Relaxed structures from a DFT study of C on N's site next to C on N's site in BN (F-43m)

They can include metastable forms, forms that only their symmetry keeps from distorting, and reference structures, such as a clean host or a free molecule. Many lattices were held, and may come from another functional. Learned potentials proposed many of the starting structures, and made any amorphous part.

A supercell with the defect (108 B, 2 C and 106 N atoms), relaxed in r2SCAN:
216
Lattice="0 10.8294 0 -10.8294 0 0 0 0 10.8294" pbc="T T T"
B -5.412 1.807 -0.001
B -1.796 1.796 0.006
B -3.61 3.61 0.003
B -5.423 5.423 0.007
B -1.807 5.412 -0.001
B -7.237 7.237 0.067
B -10.812 10.812 0.066
B -9.024 9.024 0.173
N -9.915 0.895 0.916
N -6.314 0.905 0.906
N -2.701 0.898 0.901
N -8.12 2.708 0.902
N -4.51 2.709 0.902
N -0.898 2.7 0.901
N -9.929 4.511 0.902
N -6.321 4.519 0.901
N -2.709 4.51 0.902
N -8.134 6.324 0.916
N -4.519 6.321 0.901
N -0.906 6.314 0.906
N -6.324 8.134 0.915
N -2.708 8.12 0.902
N -4.511 9.928 0.902
N -0.896 9.915 0.916
N -9.939 8.11 0.952
N -8.11 9.939 0.952
B -9.018 0.012 1.839
B -5.411 0.003 1.806
B -10.828 1.807 1.812
B -7.216 1.809 1.806
B -3.608 1.805 1.805
B -9.024 3.61 1.802
B -5.414 3.612 1.805
B -1.805 3.608 1.805
B -7.221 5.413 1.812
B -3.612 5.414 1.805
B -0.003 5.411 1.806
B -9.031 7.208 1.838
B -5.413 7.221 1.812
B -1.808 7.217 1.806
B -7.208 9.031 1.839
B -3.61 9.025 1.802
B -0.012 9.018 1.838
B -1.807 10.828 1.812
N -8.117 0.911 2.72
N -4.508 0.905 2.706
N -0.901 0.901 2.708
N -9.926 2.707 2.707
N -6.315 2.711 2.706
N -2.706 2.706 2.706
N -8.123 4.512 2.707
N -4.513 4.513 2.706
N -0.905 4.508 2.706
N -9.932 6.308 2.72
N -6.319 6.318 2.708
N -2.711 6.315 2.706
N -8.121 8.121 2.723
N -4.512 8.123 2.707
N -0.911 8.117 2.72
N -9.928 9.928 2.723
N -6.308 9.932 2.72
N -2.708 9.926 2.707
B -7.214 0.006 3.618
B -3.608 0.001 3.61
B -0.002 0.002 3.618
B -9.023 1.811 3.615
B -5.412 1.808 3.609
B -1.805 1.805 3.611
B -7.219 3.612 3.61
B -3.61 3.61 3.61
B -0.001 3.608 3.61
B -9.026 5.409 3.615
B -5.415 5.415 3.612
B -1.808 5.412 3.609
B -7.218 7.218 3.618
B -3.612 7.218 3.61
B -0.006 7.214 3.618
B -9.024 9.025 3.622
B -5.409 9.026 3.615
B -1.811 9.023 3.614
N -9.928 0.906 4.512
N -6.311 0.908 4.512
N -2.706 0.903 4.511
N -8.12 2.713 4.51
N -4.51 2.709 4.512
N -0.903 2.706 4.511
N -9.929 4.506 4.51
N -6.316 4.513 4.511
N -2.709 4.51 4.512
N -8.121 6.313 4.512
N -4.514 6.316 4.511
N -0.909 6.311 4.511
N -9.93 8.119 4.514
N -6.313 8.121 4.512
N -2.713 8.12 4.51
N -8.119 9.93 4.514
N -4.507 9.929 4.51
N -0.907 9.928 4.512
B -9.023 0.005 5.412
B -5.407 0.003 5.411
B -1.806 0 5.416
B -7.217 1.812 5.411
B -3.608 1.806 5.416
B 0 1.806 5.416
B -9.025 3.61 5.414
B -5.414 3.612 5.416
B -1.806 3.608 5.416
B -7.22 5.414 5.416
B -3.612 5.414 5.416
B -0.003 5.407 5.411
B -9.026 7.215 5.412
B -5.414 7.22 5.416
B -1.812 7.217 5.411
B -7.215 9.026 5.412
B -3.61 9.024 5.414
B -0.005 9.023 5.412
N -8.117 0.915 6.302
N -4.507 0.905 6.316
N -0.902 0.902 6.316
N -9.927 2.71 6.314
N -6.314 2.712 6.316
N -2.707 2.706 6.318
N -8.122 4.51 6.314
N -4.513 4.513 6.318
N -0.906 4.507 6.316
N -9.932 6.304 6.302
N -6.317 6.317 6.316
N -2.712 6.314 6.316
N -8.12 8.12 6.306
N -4.51 8.122 6.314
N -0.915 8.117 6.302
N -9.929 9.929 6.306
N -6.305 9.932 6.302
N -2.71 9.927 6.314
B -7.208 0.011 7.192
B -3.607 0 7.22
B -9.021 1.809 7.212
B -5.411 1.808 7.219
B -1.802 1.802 7.221
B -7.22 3.613 7.22
B -3.61 3.61 7.221
B 0 3.607 7.22
B -9.028 5.411 7.213
B -5.417 5.418 7.221
B -1.808 5.411 7.219
B -7.223 7.223 7.217
B -3.612 7.22 7.22
B -0.011 7.208 7.192
B -9.024 9.025 7.2
B -5.411 9.028 7.212
B -1.808 9.021 7.213
B -10.826 10.826 7.217
N -9.918 0.909 8.105
N -6.309 0.91 8.115
N -2.701 0.9 8.125
N -8.119 2.711 8.12
N -4.509 2.71 8.123
N -0.9 2.701 8.125
N -9.93 4.509 8.12
N -6.32 4.519 8.125
N -2.71 4.509 8.123
N -8.131 6.311 8.105
N -4.519 6.319 8.125
N -0.911 6.309 8.115
N -9.955 8.094 8.057
N -6.311 8.131 8.105
N -2.711 8.119 8.12
N -4.509 9.93 8.12
N -0.909 9.918 8.105
N -8.095 9.954 8.057
B -5.411 0.007 9.023
B -10.814 1.793 9.02
B -7.212 1.809 9.023
B -3.606 1.803 9.025
B -9.024 3.61 9.022
B -5.416 3.614 9.025
B -1.803 3.606 9.025
B -7.235 5.427 9.02
B -3.614 5.416 9.025
B -0.007 5.411 9.023
B -9.061 7.222 8.993
B -5.427 7.235 9.02
B -1.809 7.212 9.023
B -10.827 8.988 8.993
B -3.61 9.025 9.022
B -7.221 9.061 8.993
B -8.988 10.828 8.993
B -1.793 10.814 9.021
C -8.212 8.211 9.844
C -9.838 9.838 9.844
N -8.103 0.912 9.922
N -4.506 0.907 9.927
N -0.87 0.87 9.924
N -9.923 2.702 9.927
N -6.313 2.714 9.927
N -2.7 2.7 9.927
N -8.126 4.517 9.927
N -4.519 4.519 9.927
N -0.907 4.506 9.927
N -9.946 6.307 9.922
N -6.35 6.35 9.924
N -2.714 6.313 9.927
N -4.518 8.126 9.927
N -0.912 8.103 9.922
N -6.308 9.946 9.922
N -2.702 9.923 9.927
B -7.215 0.005 10.826
B -9.015 1.8 10.823
B -10.828 3.607 10.826
B -7.221 3.613 10.826
B -9.034 5.419 10.823
B -3.613 7.221 10.826
B -0.004 7.215 10.827
B -5.419 9.034 10.823
B -1.8 9.015 10.823
B -3.606 10.828 10.826
